DFT-r2SCAN gives Ca₄SmO(BO₃)₃ (Cm, no. 8) a C11 of 172 GPa, a C12 of 68.4 GPa, a C13 of 85.5 GPa, a C22 of 175 GPa, a C23 of 70.5 GPa and a C33 of 167 GPa.